Computed values

compound	space group	functional	result
Sr₄NF₅	Immm	r²SCAN	distance between the nearest strontium and fluorine atoms 2.45 Å; distance between the nearest strontium and nitrogen atoms 2.57 Å
C₅H₄BrNO₃	Pna2₁	r2SCAN+rVV10	distance between the nearest carbon and hydrogen atoms 1.08 Å; distance between the nearest oxygen and nitrogen atoms 1.23 Å; distance between the nearest carbon and oxygen atoms 1.35 Å; distance between the nearest carbon and bromine atoms 1.98 Å
NaRuO₃ (sodium ruthenium oxide)	R3̄	r²SCAN	distance between the nearest ruthenium and oxygen atoms 1.94 Å; distance between the nearest sodium and oxygen atoms 2.29 Å
Hf₄PdC₂ (hafnium palladium carbide)	Cmcm	r²SCAN	distance between the nearest hafnium and carbon atoms 2.27 Å; distance between the nearest hafnium and palladium atoms 2.63 Å
Y₆CuBi₂ intermetallic	P6̄2m	r2SCAN+rVV10	distance between the nearest yttrium and copper atoms 2.88 Å; distance between the nearest yttrium and bismuth atoms 3.26 Å
Zr₂C (zirconium carbide)	Pnma	r²SCAN	distance between the nearest zirconium and carbon atoms 2.29 Å
Y₂Au₆Al intermetallic	P3̄m1	r²SCAN	distance between the nearest gold and aluminum atoms 2.55 Å; distance between the nearest yttrium and gold atoms 3.10 Å
ThHfCo2H6	R-3m	r²SCAN	distance between the nearest cobalt and hydrogen atoms 1.62 Å; distance between the nearest hafnium and hydrogen atoms 2.06 Å; distance between the nearest thorium and hydrogen atoms 2.46 Å
AuAlO2	R-3m	r²SCAN	distance between the nearest aluminum and oxygen atoms 1.92 Å; distance between the nearest gold and oxygen atoms 2.11 Å
Ba2PtRhO6	C2/m	r²SCAN	distance between the nearest rhodium and oxygen atoms 2.00 Å; distance between the nearest platinum and oxygen atoms 2.02 Å; distance between the nearest barium and oxygen atoms 2.60 Å
anti-K2NiF4-type Ba₄Bi₂O	-	r2SCAN+rVV10	distance between the nearest barium and oxygen atoms 2.64 Å; distance between the nearest barium and bismuth atoms 3.55 Å
Ag2MnSnS4	Pmn21	r²SCAN	distance between the nearest manganese and sulfur atoms 2.40 Å; distance between the nearest tin and sulfur atoms 2.41 Å; distance between the nearest silver and sulfur atoms 2.53 Å